[r²SCAN+U] MgPdV2O6 (P-1, no. 2): largest atomic magnetic moment = 0.73 Bohr magnetons, Js = 0.00 T